monoclinic P₂S₇ (space group No. 14), As_S defect, site multiplicity 4, Wyckoff letter e, coordinates 0.4 0.74 0.66 | DFT-HSE06 | (+/0) level relative to the valence band maximum 0.88 eV | (+/0) level's depth below the conduction band minimum 2.08 eV | (0/−) level relative to the valence band maximum 2.01 eV | (0/−) level's depth below the conduction band minimum 0.96 eV